Crystal; Symmetry; System; Functional; Remark; Energy of substitution [eV]
monoclinic In3Al3PAs5; #6; silicon atom occupying an arsenic lattice site (site 3 of 5), 1 in every 10 substituted; DFT-r2SCAN; -; 1.80
tetragonal Ca2Pt7GaSi3; #119; hafnium atom occupying a calcium lattice site, 1 in every 4 substituted; DFT-r2SCAN; -; 0.75
rock-salt HfC; #225; sodium atom occupying a hafnium lattice site, 1 in every 16 substituted; r²SCAN+SOC; -; 7.23
fluorite-type PtAl2; -; antimony atom occupying a platinum lattice site, 1 in every 16 substituted; PET-OMat-S (machine-learned potential); -; 2.59
4H-NbSe2; P-6m2; Sn substituting for Nb (site 1 of 3), 1 in 16; rVV10; doubtful: the cell isn't fully relaxed; 3.29
PdNi2Si3; P4mm; Al substituting for Si (site 1 of 6), 1 in 24; MACE-MPA-0 (machine-learned potential); -; -0.58
Sc3AlN2; P63/mmc; C substituting for N, 1 in 16; MACE-MPA-0 (machine-learned potential); -; 2.58
TaS2; R-3m; Ag substituting for Ta, 1 in 8; r²SCAN+D3(BJ); -; 4.16